DFT results

WC run on Hf5Fe4Au [P4/mmm] finished: D(E) averaged from about 0.2 eV below to about 0.2 eV above E_F = 0.548 states/eV per atom
PBEsol run on ε-Ti2N [P42/mnm] finished: D(E) averaged from about 0.2 eV below to about 0.2 eV above E_F = 0.477 states/eV per atom
r2SCAN run on tetragonal Ga₅N₄P [I-4m2], ε_biax = +1% in the (001) plane, all other strains zero finished: D(E) averaged from about 0.2 eV below to about 0.2 eV above E_F = 0.036 states/eV per atom, strain energy = 2.757 meV per atom, mean in-plane stress σ_∥ (positive = tensile) = 3.510 GPa
MS-B86bl run on Co4PtNi [P-6m2] finished: D(E) averaged from about 0.2 eV below to about 0.2 eV above E_F = 0.630 states/eV per atom, spin polarization around the Fermi energy = -51.99 %, maximum site-projected spin moment = 1.900 μB
PBEsol run on monoclinic WTi₄ [C2/m] finished: D(E) averaged from about 0.2 eV below to about 0.2 eV above E_F = 1.423 states/eV per atom, polycrystalline shear modulus in the Voigt-Reuss-Hill approximation = 49.97 GPa, E_Hill = 133.4 GPa, Poisson's ratio (Hill) = 0.335, longitudinal sound velocity v_l (polycrystalline) = 5.114 km/s, transverse sound velocity v_t of the polycrystalline aggregate = 2.547 km/s
HISS run on hexagonal Zr₂AlO [P6₃/mmc] finished: D(E) averaged from about 0.2 eV below to about 0.2 eV above E_F = 0.384 states/eV per atom
r2SCAN run on tetragonal UCuAs₂ [P4/nmm], (001)-plane biaxial strain: +1% finished: D(E) averaged from about 0.2 eV below to about 0.2 eV above E_F = 0.684 states/eV per atom, spin polarization around the Fermi energy = 79.32 %, strain energy = 2.164 meV per atom, mean in-plane stress σ_∥ (positive = tensile) = 1.751 GPa
PBEsol run on tetragonal Zr₆In₂N [P4/mmm], uniaxially strained by +1% along [110] finished: D(E) averaged from about 0.2 eV below to about 0.2 eV above E_F = 1.005 states/eV per atom, strain energy = 0.587 meV per atom, uniaxial stress (+ tensile, − compressive) = 1.005 GPa